## Fe5H9O49PbS12 (space group P1, triclinic)
r2SCAN+U results
average volume per atom: 12 Å3/atom

## AsInSeZn (space group R3m, rhombohedral)
r2SCAN+rVV10 results
calculated density: 5.44 g/cm3
formation energy with respect to competing phases: 49 meV atom⁻¹
E_coh: 3.06 eV/atom

## O6Pa2Tl (space group P-3m1, trigonal)
r2SCAN+rVV10 results
magnetic moment per atom: 0.0 μ_B/atom

## Sr19SiO20 (space group P21)
DFT-r2SCAN results
elastic shear modulus: 46 GPa
Young's modulus E: 116 GPa

## sodium chromate (Na2CrO4) (space group Fddd, orthorhombic)
DFT-r2SCAN results
elastic shear modulus: 19 GPa
Young's modulus E: 50 GPa

## BCuF6 (space group P2_1/c, monoclinic)
r2SCAN+rVV10 results
elastic shear modulus: 23 GPa
Young's modulus E: 55 GPa

## MoSb2Te (space group P-1)
DFT-r2SCAN results
ΔHf: -0.1 eV/atom

## Ca2HfO6Si (space group P2_1/c, monoclinic), Ag interstitial (Ag(i))
the study of a defect (r2SCAN, against HSE06's band edges) results
defect formation energy (DFE) with EF at the center of the band gap, under defect-favoring growth conditions: 7.01 eV
formation energy of interstitial Ag at mid-gap, referenced to elemental Ag: 7.01 eV

## Ni2Te (space group P4/nmm, tetragonal), (103)-oriented surface, non-spin-polarized
DFT-r2SCAN results
remark: perhaps lowered by a distortion
surface energy: 0.4 J/m^2

## Pt3Sb4Zr3 (space group I-43d, cubic)
DFT-HSE06 results
computed band gap: 1.1 eV

## Al2Bi2CaMn4O16Pb (space group Pm, monoclinic), (100)-oriented surface
r2SCAN+U+rVV10 results
surface energy: 0.5 J/m^2

## AlGeHf2Nb3Si2 (space group Pnma, orthorhombic)
DFT-r2SCAN results
calculated density: 8.59 g/cm3
formation energy with respect to competing phases: 28 meV atom⁻¹
E_coh: 6.14 eV/atom
total DOS at the Fermi energy: 0.25 per eV per atom

## GeLaPt (space group I4_1md, tetragonal)
DFT-PBEsol results
ΔHf: -1.1 eV/atom

## CsGeRhS3Se (space group R-3, rhombohedral)
DFT-HSE06 results
computed Eg (direct): 2.20 eV
computed band-gap energy (incl. SOC): 2.08 eV

## PtRu3 (space group R-3m, rhombohedral), non-spin-polarized
DFT-r2SCAN results
ΔHf: 0.0 eV/atom

## ZrPdAu2 (space group Pmmn), (001) surface
RPBE results
DFT (RPBE) adsorption energy for H*: 0.01 eV

## ordered MgTe0.25Se0.75 (space group P-43m, cubic), (331)-oriented surface
r2SCAN+rVV10 results
surface energy: 0.7 J/m^2

## Ni16O32PoSi7 (space group R3m, rhombohedral)
r2SCAN+U results
remark: the magnetic order is undecided
magnetic moment per atom: 0.2 μ_B/atom

## N17Zr16 (space group P-1, triclinic)
DFT-r2SCAN results
ΔHf: -1.9 eV/atom

## Ta21Se4S5 (space group C2/m)
r2SCAN+rVV10 results
ΔHf: -0.5 eV/atom

## N4O4Si5 (space group Pmc2_1, orthorhombic)
DFT-PBEsol results
magnetic moment per atom: 0.0 μ_B/atom

## LiNbO3-type magnesium titanate, (11-23)-oriented surface
DFT-PBEsol results
surface energy: 1.6 J/m^2

## gallium monoxide (GaO) (space group R-3m, rhombohedral)
rev-vdW-DF2 results
computed Eg (direct): 0.68 eV

## Ni3Sb (space group Cmcm, orthorhombic), (010)-oriented surface, sites: 1
RPA, on RPBE's structures results
fluorine adsorption energy in the random phase approximation: 0.32 eV